Calculated properties

We ran r²SCAN on CeGa [Cmcm] (remark: doubtful: the cell isn't fully relaxed) and found that its cell volume per atom is 26.2 Å^3/atom. When AlAs7B6 [R3] is calculated with GGA-PBEsol, the elastic stiffness c33 is 288.2 GPa, the elastic stiffness c44 is 92.55 GPa, the Poisson's ratio from the Hill-averaged bulk and shear moduli is 0.180, the hardness (Vickers, empirical estimate) is 15.33 GPa, the longitudinal sound velocity vl (polycrystalline) is 7.259 km s⁻¹ and the polycrystalline transverse sound velocity is 4.533 km s⁻¹. We ran GGA-PBEsol on Cd2HgS2Se [P3m1] and found that its lowest ω_opt(Γ) (< 0 if imaginary) is 25.39 cm⁻¹. We ran GGA-PBEsol on Ni5Zn [Cmmm] (-3% uniaxial strain along [100]) and found that its a-axis length is 3.398 Å, its b-axis lattice constant is 10.61 Å, its unit cell dimension c is 3.539 Å, its theoretical density is 9.339 g/cm³, its avg. NN distance rNN is 2.427 Å and its shortest bond length from Ni to its first coordination sphere is 2.407 Å.